* MgZnO2 (Pmc21) with Mo on 3.12% of the Mg sites (6.6×10²⁰ cm⁻³), ordered alloy, periodic array of neutral dopants, at the undoped r2SCAN lattice, site symmetry 1, no spin-orbit coupling: r²SCAN (remark: the same calculation in HSE06 missed its lab check; another form is close in energy, and other methods may prefer it) optical effective mass along a of the undoped host in the rigid-band approximation at the same electron concentration 0.429 mₑ, b-axis optical effective mass of the pure host with the Fermi level rigidly shifted to give the same electron density 0.448 mₑ, Drude effective mass in the c direction of the dopant-free host with the same number of electrons in rigid bands 0.439 mₑ